First-principles data

Crystal  Space group  Case  Theory  Remark  Result
HfZrIr3Ni3  Pmm2  SL with (m, n) = (1, 1)  MACE-MPA-0 (machine-learned potential)  -  GH 114.8 GPa; E_VRH 293.1 GPa; highest Γ-point phonon frequency of the simulation cell 222.9 1/cm; ν_VRH 0.277; polycrystalline longitudinal sound velocity 5.056 km/s; isotropic aggregate VS 2.810 km/s
Sb2S2Te  -  two-dimensional crystal, bilayer, parallel stacking, S over Te  PET-OMAD-S+D3(BJ) (machine-learned potential)  -  bilayer binding energy 0.620 J/m2
CuAgAl2O4  R-3m  2 + 2 superlattice  PBEsol  -  formation energy per atom -2.07 eV per atom
Zr8TeSe2S  P2/m  SL with (m, n) = (2, 2)  SevenNet-0 (machine-learned potential)  -  bulk elastic modulus 108 GPa
ordered Cr3Sn0.5Ge0.5  P-6m2  SL with (m, n) = (1, 1)  SCAN  doubtful: it includes the strain energy of another functional's geometry  formation energy per atom 0.17 eV per atom
Hf3Zr3Ge2N  P31m  1 + 1 superlattice  r²SCAN  -  D_calc 8.905 g/cm^3; avg. NN distance rNN 2.400 Å; lattice parameter a 6.204 Å; unit-cell edge length c 5.417 Å; average distance from Zr to its 3 nearest neighbors 2.549 Å; average distance from Hf to its 3 nearest neighbors 2.511 Å
LaCoCuSi2  P4/nmm  -  PET-OMat-S (machine-learned potential)  -  bulk elastic modulus 111 GPa
Zr2Rh  I4/mmm  -  r²SCAN  -  lattice parameter a 3.304 Å; unit-cell edge length c 10.59 Å; D_calc 8.199 g/cm^3; avg. NN distance rNN 2.851 Å; average distance from Rh to its 8 nearest neighbors 2.851 Å
MnFeIr4Co2  Pmmm  SL with (m, n) = (2, 2)  HSE06  not the ground state  net magnetization 1.30 μ_B/atom
SrY2H8  P4/mmm  -  r²SCAN  -  lattice parameter a 5.273 Å; unit-cell edge length c 5.829 Å; D_calc 2.801 g/cm^3; avg. NN distance rNN 2.252 Å; average distance from Y to its 8 nearest neighbors 2.230 Å
Lu2SbBi  R-3m  -  r²SCAN  -  near-Fermi-level density of states (DOS, window half-width ≈ 0.4 eV) 0.127 states/eV per atom
ZrWSe4  Cm  -  GFN1-xTB (tight binding)  doubtful: it relaxed to a cell whose proportions differ from the given one's by over 8%  near-Fermi-level density of states (DOS, window half-width ≈ 0.4 eV) 0.559 states/eV per atom